At the r2SCAN+rVV10 level, a cubic GaN (110) slab model (rock salt, Fm-3m, 10 cation layers, no substrate) (unpassivated) (remark: not checked against measurements; it may have no barrier to the lower form; only metastable) shows a surface excess stress parallel to the cell edge of length 2.98 Å (positive values indicate tension) of -5.33 N/m, a surface stress in the in-plane direction orthogonal to the 2.98 Å edge of the surface cell (positive values tensile) of 7.59 N/m and a shear surface stress along the 2.98 Å cell edge (absolute value) of 0.02 N/m.